DFT results

We ran PET-MAD-S 1.6 (machine-learned potential) on Pb3ZnTe4 (space group R-3m, rhombohedral) and found that its volume is 31.9 Å³/atom. When AlB7N8 (space group Imm2) (at 1.5 GPa) is calculated with LDA, the volume is 8.8 Å³/atom. When Cs3CuF5 (space group P4/mbm) is calculated with r²SCAN, the volume is 22.4 Å³/atom. We ran rev-vdW-DF2 on PbGe2SnTe5 (space group P3m1, trigonal) and found that its volume is 30.3 Å³/atom.